Crystal, Space group, Method, Result
C₈H₃₂N₄O₁₆P₄, P1̄, r²SCAN+rVV10, VB1–VB2 splitting 0.00 eV
CuZnCr4S8, F-43m, r²SCAN, magnetization M 0.8 μB/atom
niobium gallium carbide (Nb₄GaC₂), R3̄m, r²SCAN, C11 362 GPa; C12 120 GPa; C13 131 GPa; C33 316 GPa; C44 82.3 GPa; C14 32.2 GPa
intermetallic V₃Mo₃Sn₂, R32, r²SCAN, formation energy -0.1 eV per atom
Li₈As₂Se, Immm, r²SCAN, conduction-band effective mass 0.44 m_0
intermetallic Rh₂Pt, Pnma, r²SCAN, "L* value 92; a* (CIELAB colour) 0.00; CIELAB yellow-blue coordinate b* 3; CIE 1976 a,b chroma 3"
intermetallic Cu₂Ag₇, I4/mmm, r²SCAN, closest Cu–Ag contact distance 2.68 Å; shortest Ag–Ag bond length 2.89 Å
intermetallic Zr₅Ir₆In, Immm, r²SCAN, free-carrier plasma energy without interband screening 3.79 eV; smallest principal value of unscreened ħω_p 2.71 eV; position of the lowest plasmon resonance 13.65 eV; solar absorptance at zero transmittance 43 %; T_lum (film thickness 10 nm) 21 %; energy width ΔE of the hyperbolic window 0.00 eV
manganese palladium nitride (Mn₂PdN), R3̄m, r²SCAN, calculated band gap 0.0 eV
Ag2Cr2GeS6, C2/m, r²SCAN, electron DOS mass m_de 3.3 m_0; CB effective density of states at 300 K 1.5e+20 cm^-3; spacing of the two lowest conduction bands in the spin channel of the CBM 0.00 eV; hole effective mass 1.4 m_0; m_h* (DOS) 2.6 m_0; valence band effective density of states N_v at 300 K 1e+20 cm^-3
cerium nickel uranium oxide (CeNiUO₆), P3̄1c, r²SCAN+U shifted to the HSE06 gap, n(0) 2.27; ion-clamped dielectric constant 5.15; refractive index n (λ = 589 nm) 2.39; birefringence in the long-wavelength limit 0.015; birefringence value (Δn) at λ = 589 nm 0.003; constringence 12
intermetallic VFePd₂, P4/mmm, r²SCAN, magnetization M 0.2 μB/atom